DFT results

Neutral aluminum on the scandium site in LuInScAlO₆ (R3) (40-atom cell) was studied in hybrid DFT (HSE06), where its theoretical widest DOS gap near the Fermi level EF equals 5.025 eV and its theoretical electronic gap between occupied and empty levels equals 5.025 eV.
Within PBEsol+D3, the (001) surface of ordered Sn₀.₅Ge₀.₅O₂ (I4₁/a) (5.5 Å film) (remark: doubtful: it includes the strain energy of another functional's geometry) is found to have a γ_surf of 1.1 J/m^2.
Cu substituting for Zn (site 2 of 5) in CdZn5O6 (P3m1) (1 in 15) was studied in DFT (LDA) (remark: doubtful), where its total spin moment ms of the cell equals 0.000 Bohr magnetons and its largest on-site spin moment equals 0.000 Bohr magnetons.
Arsenic incorporated on the selenium sublattice in NaInSe₂ (R3̄m) (1 in 14) was studied in PBE+D3, where its total spin moment ms of the cell equals 0.984 Bohr magnetons and its largest on-site spin moment equals 0.165 Bohr magnetons.
The (110) surface of NiRhCuAl (Pmm2) (6.4 Å film) was studied in DFT-PBEsol, where its γ_surf equals 1.7 J/m^2.
B2 VMn was studied in revPBE, where its electronic density of states near the Fermi level (within about 0.2 eV) equals 0.342 states/eV per atom and its avg. Fermi velocity vF equals 5.328 10⁵ m/s.
Within DFT-PBE, rock-salt AgCl (Fm-3m) is found to have a length of lattice vector a of 5.605 Å, a D_calc of 5.406 g/cm3, a ⟨dNN⟩ of 2.802 Å and a shortest interatomic distance of 2.802 Å. In the lab, AgCl (Fm-3m) shows a = 5.549 Å (chlorargyrite, rock salt, 299 K, X-ray diffraction) and a density of 5.5 g/cm³ (cerargyrite, specific gravity, rounded).
La₂GaAl₂As (Imm2) was studied in DFT-PBE, where its theoretical energy gap equals 0.0 eV.
The (101̄1) surface of Co₆MoSi₆ (P6/mmm) (11.0 Å film) was studied in DFT (LDA) (remark: doubtful: it includes the strain energy of another functional's geometry), where its γ_surf equals 2.7 J/m^2.
WTiSiGe (Pmm2) was studied in WC, where its electronic density of states near the Fermi level (within about 0.4 eV) equals 0.465 states/eV per atom.
OsSbS (P2₁/c) was studied in PET-OMAD-S (machine-learned potential), where its ΔHf equals -0.3 eV/atom.
ordered Sn₀.₅Si₁.₅GeN₄ (Pm) was studied in PET-OMat-S+D3(BJ) (machine-learned potential), where its longitudinal sound velocity vl (polycrystalline) equals 7.453 km s⁻¹, its polycrystalline shear wave velocity equals 4.121 km s⁻¹ and its Debye temperature ΘD from the average sound velocity equals 598.0 K.